Simulation summary

Within LDA, orthorhombic Y-Ir-Cu compound Y2Ir2Cu (Immm, #71) is found to have a density of states within about 0.2 eV of the Fermi level of 0.591 states/eV per atom.
Within MACE-MPA-0 (machine-learned potential), ZrTeH2 (R3m) is found to have a shear modulus (Hill average) of 65.33 GPa, a Young's modulus (Hill average) of 157.2 GPa, an elastic constant C11 of 178.2 GPa, an elastic constant C12 of 66.38 GPa, an elastic constant C13 of 26.78 GPa and an elastic constant C33 of 199.6 GPa.
Within SG4, tetragonal Ba-Mg-Cu compound BaMg2Cu2 (I4/mmm, #139) (+0.75% [001] uniaxial strain) is found to have a density of states within about 0.2 eV of the Fermi level of 0.575 states/eV per atom, an energy relative to the unstrained cell of 0.080 meV/atom and a uniaxial stress, positive in tension of 0.278 GPa.
Within PBEsol, triclinic YSc5WO12 (yttrium scandium tungsten oxide) (P1, #1) (remark: without LO-TO splitting) is found to have a highest zone-center phonon of 818 cm-1.
Tl2Na2TiTe4 (C222) was studied in r2SCAN, where its volume equals 42.0 Å³/atom.
Within HSE06, rhombohedral CaBi2SnO6 (calcium bismuth tin oxide) (R3, #146) (-0.5% [11-20] uniaxial strain) is found to have a volume of 15.0 Å³/atom.
Within PET-OMat-S (machine-learned potential), monoclinic KMgCuSe2 (potassium magnesium copper selenide) (P2/c, #13) (under 4 GPa) is found to have a volume of 23.1 Å³/atom.
Within BEEF-vdW, MnSc2S2Se2 (P1) is found to have a formation energy of -1.33 eV/atom.